First-principles data

- layered LiNbO2, start: r²SCAN: G0W0@r2SCAN excess of the least direct gap over the band gap by G0W0 from r2SCAN 0.00 eV